First-principles data

## Na₂PtO₂ (001) on a CaCl₂ (110) substrate
r2SCAN+rVV10 with HSE06 band edges results
valence band offset (Na₂PtO₂ relative to CaCl₂): 3.08 eV
conduction band offset (Na₂PtO₂ relative to CaCl₂): -0.779 eV

## P42/mnm GeO2(100) on Pa-3 RuSe2(100), fit 2
r2SCAN+rVV10 with HSE06 band edges results
valence band offset (GeO₂ relative to RuSe₂): -2.59 eV
conduction band offset (GeO₂ relative to RuSe₂): -0.0683 eV

## TiS₂ (0001) on a KMnF₃ (111) substrate
r2SCAN+rVV10 with HSE06 band edges results
valence band offset (TiS₂ relative to KMnF₃): 0.978 eV
conduction band offset (TiS₂ relative to KMnF₃): -3.48 eV

## SrTiO₃ (110) on a Si (110) substrate, coincidence cell 2
r2SCAN+rVV10 with HSE06 band edges results
valence band offset (SrTiO₃ relative to Si): -3.03 eV
conduction band offset (SrTiO₃ relative to Si): -0.806 eV
experiment: the interface of Si with SrTiO3: conduction band offset = 0 eV (in size, photoemission); the interface of SrTiO3 with Si: valence band offset = 2.12 eV (in size, (001) face, photoemission)